- diffusion of the pair of substitutional S and a vacancy on Sc sites along the Σ5 (210)[001] symmetric tilt grain boundary in L12 Al3Sc: GGA-PBEsol (remark: not checked against measurements) defect segregation energy with respect to bulk Al<sub>3</sub>Sc (negative = bound) -1.31 eV